Computed values

Task: estimate the HISS result for an O vacancy with added 2 F near the interface of amorphous Al2O3 on amorphous InGaZnO4 (1.6 Å into the amorphous InGaZnO4 from interface 2) (remark: one site in one model; includes a wider rearrangement of the stack; a lower structure may be missing; not checked against measurements).
Answer: passivation energy with respect to molecular F₂ for EF at midgap of amorphous InGaZnO₄ (exothermic < 0) -4.46 eV and E_pass for passivation with 2 HF molecules and H₂ evolution, negative if exothermic, EF = midgap of amorphous InGaZnO₄ 1.62 eV

Q: What does HSE06 give for V_O with added F near the a-SiO₂/a-InGaZnO₄ interface (model 2) (a-InGaZnO₄ side of interface 2, d = 1.3 Å) (remark: one site in one model; a lower structure may be missing; not checked against measurements)?
A: The passivation energy with respect to molecular F₂ for EF at midgap of amorphous InGaZnO₄ (exothermic < 0) is -3.10 eV and the passivation reaction energy at the midgap Fermi level of amorphous InGaZnO₄, HF consumed and 1/2 H₂ formed (negative if exothermic) is -0.19 eV.

Task: estimate the r²SCAN result for O-deficient site (V_O) with 2 F added, close to the a-Al₂O₃/a-In₃GaZn₂O₈ interface (a-Al₂O₃ side of interface 1, d = 0.4 Å) (remark: one site in one model; a lower structure may be missing; not checked against measurements).
Answer: passivation energy with respect to molecular F₂ for EF at midgap of amorphous In₃GaZn₂O₈ (exothermic < 0) -5.32 eV and E_pass for passivation with 2 HF molecules and H₂ evolution, negative if exothermic, EF = midgap of amorphous In₃GaZn₂O₈ 0.32 eV

Q: What does HSE06 give for a C dangling bond (backed by three Si) with added F near the interface of SiO2 on the polar faces of 4H-SiC (0.9 Å into the 4H-SiC from interface 2, the C face, (000-1), of 4H-SiC against SiO2) (remark: one site in one model; the site was built around H, so may be tight; a lower structure may be missing; not checked against measurements)?
A: The energy of the passivation reaction with atoms taken from or returned to F₂ molecules, for a Fermi level in the middle of the 4H-SiC band gap (negative when exothermic) is -3.04 eV and the passivation reaction energy (negative if exothermic) from HF, releasing 1/2 H2 (Fermi level at mid-gap of 4H-SiC) is -0.13 eV.

Q: What does r²SCAN give for an ordinary Si–Si bond with additional F in the vicinity of the interface of SiO₂ with (001) silicon (model 3) (z = 1.6 Å into Si, with z = 0 at interface 1) (remark: one site in one model; the passivant doesn't stay bonded at the defect; the defect moves or rebonds away from this site; not checked against measurements)?
A: The energy of the passivation reaction with respect to free F₂ molecules, for a Fermi level at the center of the Si bandgap (negative values exothermic) is -3.71 eV and the reaction energy ΔE of defect + HF → passivated defect + 1/2 H₂ (Fermi level at Si midgap, negative when exothermic) is -0.90 eV.